First-principles data

Ti3Pd2In3 [Immm] / r2SCAN meta-GGA / largest sphere-integrated spin magnetisation: 1.11 μB
groatite (NaCaMn₂H₂P₃O₁₂) / r2SCAN+U / formation energy: -2.45 eV per atom
Ir₃BaSi₂ [No. 191] / r2SCAN meta-GGA / formation energy: -0.73 eV per atom
In₃La₄Ge [No. 25] / r2SCAN meta-GGA / formation energy: -0.71 eV per atom
Y3AlO6 [Cmc21] / r2SCAN meta-GGA / me* along a: 0.62 m_0 / me*[010]: 1.1 m_0 / electron effective mass along the c axis: 1.8 m_0
ScCu4 [I4/m] / r2SCAN meta-GGA / CIE L*: 81 / CIE a*: 1 / b* (CIELAB color): 7 / chroma in the CIE L*a*b* colour space: 7
Co2TeSe3 [C2/m] / r2SCAN+rVV10 / formation energy: -0.27 eV per atom
CuRh₉Mn₂ [No. 123] / r2SCAN meta-GGA / Vzz(Mn): -0.61 ×10²¹ V/m² / Mn quadrupolar asymmetry parameter ηQ: 0.14 / Mn NQCC (absolute value): 4.89 MHz / highest-frequency Mn NQR line: 1.46 MHz / Vzz(Cu): 0.09 ×10²¹ V/m² / Cu quadrupolar asymmetry parameter ηQ: 0.33